WOF6 [Cm], (201) surface
functional: r2SCAN+U+rVV10
surface formation energy: 0.12 J/m2

AgGaSi2P4 [I-42m], (103) surface
functional: r2SCAN+rVV10
surface formation energy: 0.95 J/m2